Simulation summary

At the r2SCAN meta-GGA level, Hf3Ge2P (space group Immm) shows a Vzz at the Ge nucleus of 0.44 ×10²¹ V/m², an EFG asymmetry parameter η at the Ge site of 0.67, a Ge quadrupolar coupling magnitude of 2.09 MHz, a Ge NQR frequency ν_NQR (highest line) of 0.335 MHz, a Vzz at the P nucleus of -0.35 ×10²¹ V/m² and an EFG asymmetry parameter η at the P site of 0.56.
At the r²SCAN+rVV10 level, RbIn2SnBr5 (space group Cmc2_1) shows a mean energy of the filled tin 5s states measured from the valence band edge of -5.35 eV, a Sn 5p PDOS per atom integrated over occupied states of 1.4, a Br 4p PDOS per atom integrated over occupied states of 5.4 and a mean energy of the filled bromine 4p states measured from the valence band edge of -2.55 eV.
According to r²SCAN+rVV10, Ba2AgAs3 (space group Fmmm) has an ε2 at 0.5 eV excluding the intraband (Drude) term of 9.0, an ε2 at 0.75 eV excluding the intraband (Drude) term of 8.7, an ε2 at 1 eV excluding the intraband (Drude) term of 14, an ε2 at 1.25 eV excluding the intraband (Drude) term of 9.6, an ε2 at 1.5 eV excluding the intraband (Drude) term of 9.7 and an ε2 at 2 eV excluding the intraband (Drude) term of 11.
At the r2SCAN meta-GGA level, NiRh6Ir5 (space group Cmmm) shows an ε2 at 0.5 eV excluding the intraband (Drude) term of 306, an ε2 at 0.75 eV excluding the intraband (Drude) term of 127, an ε2 at 1 eV excluding the intraband (Drude) term of 74, an ε2 at 1.25 eV excluding the intraband (Drude) term of 55, an ε2 at 1.5 eV excluding the intraband (Drude) term of 48 and an ε2 at 2 eV excluding the intraband (Drude) term of 35.
According to r2SCAN meta-GGA, V5W4Pd (space group P4/mmm) has a volume per atom of 14 Å³/atom.
According to r²SCAN+rVV10, C14H26Cu2N4O10 (space group P-1) has a C 2p PDOS per atom integrated over occupied states of 2.5, a mean energy of the filled carbon 2p states measured from the valence band edge of -5.87 eV, an O 2p PDOS per atom integrated over occupied states of 4.8 and a mean energy of the filled oxygen 2p states measured from the valence band edge of -4.44 eV.
According to r²SCAN+U, AgNiO(AsO4) (space group P-1) has a bulk/shear modulus ratio of 1.75, a longitudinal wave velocity of 4.90 km/s, a transverse elastic wave velocity vt of 2.79 km/s, an average sound velocity of 3.10 km/s, a θD of 403 K and a minimum lattice thermal conductivity of 1.1 W/m·K.
At the r²SCAN+U shifted to the HSE06 gap level, vanadium dioxide (VO2) (space group C2/m) shows a computed E_onset − Eg of 0.00 eV, a direct absorption onset at α = 10 μm⁻¹ of 2.68 eV, an absorption coefficient at 589 nm from direct transitions of 4.6 per μm and a maximum theoretical PV efficiency for a 0.5-micrometer-thick absorber (direct absorption only) of 24.4 %.
At the r2SCAN meta-GGA level, Ba3Ca4Au4 (space group Immm) shows a volume per atom of 33 Å³/atom.
At the r²SCAN+rVV10 level, scandium monochloride (ScCl) (space group R-3m) shows a N(EF) of 0.60 per eV per atom.
At the r²SCAN+rVV10 level, C18H14N4 (space group P-1) shows an enthalpy of formation of 0.1 eV/atom.
According to r2SCAN meta-GGA, Ag2Mn2AlS6 (space group C2/m) has a Vzz at the Ag nucleus of -5.92 ×10²¹ V/m², an EFG asymmetry parameter η at the Ag site of 0.39, a Vzz at the Mn nucleus of 0.49 ×10²¹ V/m², an EFG asymmetry parameter η at the Mn site of 0.27, a Mn quadrupolar coupling magnitude of 3.87 MHz and a Mn NQR frequency ν_NQR (highest line) of 1.15 MHz.